DFT results

monoclinic ZrO2 (space group P21/c), Ca on Zr's site next to Ta on Zr's site, charge -2, spin 1/2, about C1 symmetry, nucleus: O with 1 Zr at 1.98 Å, 1 Ta at 2.00 Å and 1 Ca at 2.35 Å, 2.0 Å from the atom with the most spin by r²SCAN on HSE06 geometries => net spin on the atom (in its Voronoi cell) 0.031 electrons
cubic SrTiO3 (space group Pm-3m), Ag on Sr's site by r²SCAN with HSE06 band edges (remark: less sure for a partly filled d or f shell; the host's gap is unsure; this method missed its lab check) => transition level above valence band (+3/+1) 0.63 eV, transition level below conduction band (+3/+1) 2.71 eV, transition level above valence band (+1/-1) 0.79 eV, transition level below conduction band (+1/-1) 2.54 eV